DFT results

crystal	theory	result
Ni(001) on YVO4(100) (zircon structure)	r²SCAN+rVV10 with HSE06 band edges	Schottky barrier height for electrons 0.46 eV
Mg3NF3(100) on top of AgCd2GaS4(100)	r²SCAN+rVV10	work of separation 0.64 J/m²; shortest interatomic distance across the interface 1.95 Å; interfacial dipole shift -0.93 eV